formula & symmetry & system & method & theoretical E$_g$ [eV] & experimental value \\
\hline
PbInTe & C2/m & - & PBEsol & 0.00 & - \\
Al$_2$MnNb & Imm2 & - & HISS & 0.41 & - \\
NbZrCB & P4/mmm & - & PBEsol & 0.00 & - \\
InSb & - & - & HSE06 & 0.25 & band gap 0.18 eV (zincblende, 298 K) \\
BeZnO2 & I-42d & +1% biaxial strain in the (100) plane & HSE06 & 4.56 & - \\
MgCsBr3 & P63/mmc & lattice fixed to that of CsMgI3 & HSE06 & 4.82 & - \\
InV$_2$Hf$_3$ & Cmmm & - & HSE06 & 0.00 & - \\
RhCaP & P-6m2 & - & HSE12s & 0.00 & - \\